Calculated properties

GaMn$_{2}$YSr$_{2}$O$_{7}$ (space group Ima2, No. 46)
functional: r2SCAN+U
Y 4d PDOS per atom integrated over occupied states: 1.3
occupied Y 4d band centre relative to the VBM: -4.19 eV
Mn 3d PDOS per atom integrated over occupied states: 5.2
occupied Mn 3d band centre relative to the VBM: -3.20 eV
Ga 4s PDOS per atom integrated over occupied states: 0.5
occupied Ga 4s band centre relative to the VBM: -7.87 eV

IrCa$_{2}$Na$_{2}$O$_{6}$ (space group C2/m, No. 12)
functional: DFT (r2SCAN)
Ir-projected spin moment magnitude from a calculation with spin-orbit coupling: 1.14 Bohr magnetons
O-projected spin moment magnitude from a calculation with spin-orbit coupling: 0.17 Bohr magnetons